Simulation summary

| formula | symmetry | method | E_mix (ref. NaLiV₂S₄ and NaLiV₂Se₄, both P-3m1) [meV/atom] |
|---|---|---|---|
| Na2Li2V4Se5S3 | Cm | DFT-HSE06 | 13.29 |